Within PBEsol+D3, an atomically thin sheet of Bi<sub>2</sub>Sb<sub>2</sub>Se<sub>3</sub>Te<sub>3</sub> is found to have an ionization energy of 5.45 eV.